Formula & System & Functional & Remark & Result \\
\hline
O vacancy near the interface of amorphous HfO2 on monolayer WSe2 & at a depth of 3.2 Å in amorphous HfO2 from interface 1, 3-fold coordinated by Hf & HSE06+D3(BJ) & one site in one model; a nearby site is lower; a lower state of another sort isn't counted; the defect moves or rebonds away from this site; a lower structure may be missing; this method missed its lab check & transition level above valence band of monolayer WSe2 (+2/+1) 1.39 eV; transition level below conduction band of monolayer WSe2 (+2/+1) 0.36 eV; transition level above valence band of amorphous HfO2 (+2/+1) 3.74 eV; transition level below conduction band of amorphous HfO2 (+2/+1) 1.82 eV \\
interstitial H close to the interface between an h-BN overlayer and monolayer WSe2 & 3.3 Å into the h-BN from interface 2, bonded to 1 N at charge +1, bonded to 2 B at charge -1 & HSE06+D3(BJ) & one site in one model; includes a wider rearrangement of the stack; not converged with the cell's size; this method missed its lab check & transition level above valence band of monolayer WSe2 (+1/-1) 1.41 eV; transition level below conduction band of monolayer WSe2 (+1/-1) 0.34 eV; transition level above valence band of h-BN (+1/-1) 2.92 eV; transition level below conduction band of h-BN (+1/-1) 2.61 eV \\
V_W near the a-Al2O3/1L-WSe2 interface & 3.2 Å into monolayer WSe2 from interface 2, site bonded to 6 Se & HISS & one site in one model; includes a wider rearrangement of the stack; the carrier is trapped on other atoms nearby; not converged with the cell's size; a broken-symmetry spin state; the same calculation in HSE06 missed its lab check & transition level above valence band of monolayer WSe2 (-1/-3) 1.02 eV \\